A Zn atom (bonded to 5 O at 1.98 to 2.25 Å) in amorphous gallium zinc oxide with an atomic Ga:Zn ratio of 1:2 (defect-free, quenched sample 6) was studied in HSE06 on r²SCAN geometries (remark: such values missed their lab check; a learned potential made the glass), where its QCC C_Q for Zn-67 equals 11.4 MHz. Within DD-r²SCAN, As on N's site next to F on N's site in wurtzite GaN (space group P63mc) (net spin 0 μB at charge +2 and 1 μB at charge +1, in a metastable form at charge +2) (remark: one charge is never the lowest (negative U); one vibration describes it poorly; from an extrapolated curve; such values missed their lab check) is found to have a dimensionless Huang–Rhys coupling constant S for the defect relaxing in charge state +1 from its charge +2 geometry of 46.